Simulation summary

N12-SX predicts that the (110) face of Ni1 O4 Ta1 (I4$_{1}$md) (4.6 Å film) has an ionization potential of 8.81 eV. DFT (PBEsol) predicts that the (11-20) surface of Cd5SSe3Te (R3m) (4.3 Å film) has an ionization potential of 5.68 eV. r2SCAN meta-GGA predicts that the (010) face of iridium diphosphide (P2$_{1}$/c) (5.8 Å film) has an ionization potential of 5.46 eV. HISS+SOC gives the (100) face of Ge1 K1 N1 O1 (Pca2$_{1}$) (8.6 Å film) an ionization potential of 5.93 eV. HSE12s gives the (001) surface of YbBr2 (Pbcn) (10.8 Å film) an ionization potential of 6.68 eV. DFT (PBEsol) predicts that the (100) face of As1 O8 V1 Y2 (I$\bar{4}$m2) (3.5 Å film) has an ionization potential of 7.15 eV. r2SCAN+D3(BJ) gives a sheet of Ca2HgBr6 (C2/m) (2 layers) an ionization potential of 7.46 eV. r2SCAN+D3(BJ) gives a two-dimensional crystal of S4 Sb6 Te5 (C2/m) (1 layer) an ionization potential of 5.48 eV. DFT (PBEsol) gives a neutral missing N atom (VN) in a sheet of N2 O6 Pd1 (36-atom cell) (remark: doubtful) an ionization potential of 6.84 eV. r2SCAN meta-GGA gives the (11$\bar{2}$0) face of Cl6 Ge1 Sc1 Tl1 (P312) (13.4 Å film) an ionization potential of 6.95 eV. BEEF-vdW predicts that the (100) face of ordered PbSnSe$_{0.5}$Te$_{1.5}$ (C2/m) (21.8 Å film) has an ionization potential of 4.90 eV. sX-LDA gives the (100) face of Li1 Na1 Te1 (P4/nmm) (11.2 Å film) an ionization potential of 5.10 eV. BEEF-vdW predicts that a film, in (10$\bar{1}$1) orientation, of Al1 P3 (about 10 Å thick, with In for the outermost Al) has an ionization potential of 4.28 eV. MS1 predicts that the (001) face of Be1 I3 Rb1 (C2/m) (18.0 Å film) has an ionization potential of 5.98 eV. rMS-RPBEl predicts that a sheet of MgSn7O8 (Amm2) (2 layers) (remark: doubtful) has an ionization potential of 4.30 eV. rev-vdW-DF2 predicts that the (100) face of Cd1 Hg2 S1 Te2 (Imm2) (11.2 Å film) has an ionization potential of 5.09 eV.